Calculated properties

At the HSE06 level, a neutral vacancy on the bromine sublattice (site 2 of 2) in Sn2LiNaBr6 [R3] (30-atom simulation cell) shows a calculated widest gap near the Fermi level of 1.191 eV, a calculated gap between filled and empty levels of 1.014 eV, a net spin moment of the cell of 1 μB and a largest spin moment on one atom of 0.273 μB.
According to HSE06+D3, a sheet of CoAsO4 [C2/m] (2-layer slab) has a calculated smallest direct gap of 4.510 eV.
At the r2SCAN level, the (101) surface of VPd5Cu4 [P4/mmm] (11.8 Å film) shows a surface energy of 1.96 J/m2.
According to PBEsol, a (100) film of dihafnium silicide (Hf2Si) (about 10 Å thick, with niobium in place of the outermost hafnium) has a density of states within about 0.2 eV of the Fermi level of 0.953 states/eV per atom.
At the MVS level, Al3Ga4As7 [R3] shows a calculated widest gap near the Fermi level of 2.170 eV and a calculated gap between filled and empty levels of 2.170 eV.
According to HSE06, a hydrogen-for-oxygen substitution (next to 1 Ge and 2 Si) in GeSiO4 [Cmmm] (substituted fraction x = 1/16) (remark: doubtful: it includes the strain energy of another functional's geometry) has a substitution energy of 6.75 eV.
At the r2SCAN level, the (001) face of V2Ti2C3 [C2/m] (9.9 Å slab) shows a spin polarisation near the Fermi level of 28.20 % and a largest spin moment on one atom of 1.031 μB.
According to r2SCAN+D3(BJ), a neutral O vacancy (site 3 of 3) in Mg2CdSn3O6 [Cm] (48-atom cell) has a mean outward shift of the defect site's first shell of neighbours of -0.082 Å and a largest shift of a host atom of 0.424 Å.